Compound, Case, Method, Interatomic distance R(Sc-N) for the bond cleaved during the reaction [Å], Sc–N Mayer BO (bond cleaved in the reaction), Interatomic distance R(H-Si) for the bond cleaved during the reaction [Å], H–Si Mayer BO (bond cleaved in the reaction), Sc-Si internuclear distance for the bond formed in going from reactants to products [Å], Sc-Si MBO (bond formed on reaction)
the product complex of the gas-phase silylation Sc(Me-amd)Cp2 + SiH4 → Sc(SiH3)Cp2 + HMe-amd, "singlet; HMe-amd: N,N'-dimethylacetamidine, Me-amd: N,N'-dimethylacetamidinate", ωB97X-D3(BJ), 2.30, 0.41, 2.37, 0.10, 2.73, 0.78